| crystal | symmetry | method | electron effective mass [m₀] |
|---|---|---|---|
| K2PBr5 | I4mm | DFT (LDA) | 0.47 |
| Zr2TiS3H3Br3 | Cm | mTASK | 1.83 |